Crystal, Functional, Remark, Result
SnSe doped to 10^20.15 cm⁻³ with sodium and grown at 250 °C with the anion chemical potential a fraction 1 of the way from the anion-poor to the anion-rich limit, VASP (PBEsol with hybrid band edges), -, log₁₀(p/cm⁻³) 20.15; acceptor level measured from the valence-band edge 0.00163 eV; base-10 logarithm of the compensating charge per cubic centimeter 16.74; μ − μ_sat 0.256 eV
"zinc-doped InAs containing 47 mol% GaAs, with a dopant concentration of 10^16.1 cm⁻³, after growth in 10^−1 bar of hydrogen at 500 °C and anion share 0.2 followed by annealing at 400 °C", our DFT code (r2SCAN), -, log₁₀(p/cm⁻³) 16.29; log₁₀ of the solute saturation concentration in cm⁻³ 19.55; μ − μ_sat -0.723 eV
"boron-doped 4H-SiC with a doping concentration of 10^19.45 cm⁻³, grown at 2200 °C, an anion share of 1 and a hydrogen pressure of 10^−1 bar", VASP (PBEsol), "hydrogen from H2 or its compound with the anion, whichever gives it the lower chemical potential", log₁₀(p/cm⁻³) 18.67; base-10 logarithm of the compensating charge per cubic centimeter 15.77; μ − μ_sat -0.497 eV
"BP, doped with 10^19 cm⁻³ Be, grown at 1100 °C with anion share 1", VASP (PBEsol), -, log₁₀(p/cm⁻³) 18.87; acceptor level measured from the valence-band edge 0.0710 eV; base-10 logarithm of the compensating charge per cubic centimeter 15.44; μ − μ_sat 0.0905 eV
GaSb doped to 10^19.95 cm⁻³ with zinc and grown at 700 °C with the anion chemical potential a fraction 1 of the way from the anion-poor to the anion-rich limit, HSE (33% exact exchange) defect energies in mass action, -, log₁₀(p/cm⁻³) 19.94; log₁₀ of the solute saturation concentration in cm⁻³ 20.75; μ − μ_sat -0.373 eV
ZnTe doped to 10^19.1 cm⁻³ with phosphorus and grown at 1000 °C with the anion chemical potential a fraction 0.2 of the way from the anion-poor to the anion-rich limit, VASP (PBEsol with hybrid band edges), -, log₁₀(p/cm⁻³) 19.08; acceptor level measured from the valence-band edge 0.0447 eV; μ − μ_sat -0.152 eV
"silicon (dopant: gallium, concentration: 10^19.35 atoms/cm³, growth temperature: 900 °C)", VASP (PBEsol with hybrid band edges), -, log₁₀(p/cm⁻³) 19.35; log₁₀ of the solute saturation concentration in cm⁻³ 19.47; μ − μ_sat -0.0560 eV
GaSe doped to 10^18.5 cm⁻³ with cadmium and grown at 900 °C with the anion chemical potential a fraction 1 of the way from the anion-poor to the anion-rich limit, HSE06 defect energies in mass action, -, log₁₀(p/cm⁻³) 16.51
SnO doped to 10^18.3 cm⁻³ with thallium and grown at 610 °C with the anion chemical potential a fraction 1 of the way from the anion-poor to the anion-rich limit, VASP (PBEsol), -, log₁₀(p/cm⁻³) 19.36; base-10 logarithm of the compensating charge per cubic centimeter 12.99; log₁₀ of the solute saturation concentration in cm⁻³ 19.82; μ − μ_sat -0.362 eV
"GaAs, doped with 10^18.93 cm⁻³ Zn, grown at 750 °C with anion share 0.5", HSE (33% exact exchange) defect energies in mass action, -, log₁₀(p/cm⁻³) 18.93; base-10 logarithm of the compensating charge per cubic centimeter 13.47; μ − μ_sat -0.381 eV
Si_(1−x)Ge_x (x = 10%) doped with 10^19.55 cm⁻³ Ga and grown at 650 °C, VASP (PBEsol), -, log₁₀(p/cm⁻³) 19.55; acceptor level measured from the valence-band edge 0.0334 eV; μ − μ_sat 0.00894 eV
"potassium-doped SnO with a dopant concentration of 10^20.1 cm⁻³, annealed at 275 °C after growth at 400 °C, an anion share of 1 and a hydrogen partial pressure of 10^−2.5 bar", VASP (PBEsol), "hydrogen from H2 or its compound with the anion, whichever gives it the lower chemical potential", log₁₀(p/cm⁻³) 20.12; base-10 logarithm of the compensating charge per cubic centimeter 14.95; μ − μ_sat 0.457 eV
"tantalum-doped MoS₂ containing 10 mol% WS₂, with a dopant concentration of 10^20.6 cm⁻³, after growth in 10^−2 bar of hydrogen at 800 °C and anion share 1 followed by annealing at 500 °C", VASP (PBEsol with hybrid band edges), "hydrogen from H2 or its compound with the anion, whichever gives it the lower chemical potential", log₁₀(p/cm⁻³) 20.60; log₁₀ of the solute saturation concentration in cm⁻³ 20.22; μ − μ_sat 0.422 eV
"silicon (dopant: boron, concentration: 10^20.47 atoms/cm³, growth temperature: 1200 °C)", VASP (PBEsol), -, log₁₀(p/cm⁻³) 20.47; base-10 logarithm of the compensating charge per cubic centimeter 13.78; log₁₀ of the solute saturation concentration in cm⁻³ 20.22; μ − μ_sat 0.109 eV
WSe₂ doped to 10^17.4 cm⁻³ with tantalum and grown at 1050 °C with the anion chemical potential a fraction 0.3 of the way from the anion-poor to the anion-rich limit, VASP (PBEsol), -, log₁₀(p/cm⁻³) 17.28; acceptor level measured from the valence-band edge 0.0789 eV; log₁₀ of the solute saturation concentration in cm⁻³ 21.18; μ − μ_sat -1.58 eV
"germanium (dopant: gallium, concentration: 10^19.75 atoms/cm³, growth temperature: 700 °C)", VASP (PBEsol with hybrid band edges), -, log₁₀(p/cm⁻³) 19.75; log₁₀ of the solute saturation concentration in cm⁻³ 20.49; μ − μ_sat -0.416 eV